DFT results

- hexagonal intermetallic Zr$_3$FeCo$_2$Ga$_3$ [P$\bar{6}$2m]: LDA (remark: doubtful: it includes the strain energy of another functional's geometry) E$_{mix}$ (ref. ZrCoGa and ZrFeGa, both P$\bar{6}$2m) 4.906 meV atom⁻¹